Q: What does r2SCAN+rVV10 on rescaled r2SCAN geometries give for P diffusing interstitially in hexagonal TaN in P-62m (in its equilibrium configuration P kicks out a host N atom and occupies its site) (remark: not checked against measurements; the small cell strains the interstitial, raising its energy; the small cell strains the saddle, raising its energy; a lower path may have been missed)?
A: The E$_m$ along [001] (no ZPE) is 4.82 eV and the E$_m$ along [001] (incl. r2SCAN ZPE) is 4.80 eV.

Q: What does RPBE on rescaled r2SCAN geometries give for S diffusing interstitially in tetragonal Ta in P4$_2$/mnm (remark: not checked against measurements)?
A: The E$_m$ along [001] (no ZPE) is 0.97 eV and the E$_m$ along [001] (incl. r2SCAN ZPE) is 0.96 eV.

Q: What does RPBE on rescaled r2SCAN geometries give for C diffusing interstitially in tetragonal IrO$_2$ in P4$_2$/mnm (in its equilibrium configuration C kicks out a host O atom and occupies its site) (remark: not checked against measurements)?
A: The E$_m$ along [001] (no ZPE) is 1.88 eV and the E$_m$ along [001] (incl. r2SCAN ZPE) is 1.85 eV.

Task: estimate the r2SCAN+rVV10 on rescaled r2SCAN geometries result for Cl diffusing interstitially in hexagonal NbN in P-6m2 (in its equilibrium configuration Cl kicks out a host N atom and occupies its site) (remark: not checked against measurements; the small cell strains the interstitial, raising its energy; the small cell strains the saddle, raising its energy; a lower path may have been missed; reaching this path from the most stable site may cost more).
Answer: E$_m$ along [001] (no ZPE) 3.60 eV and E$_m$ along [001] (incl. r2SCAN ZPE) 3.59 eV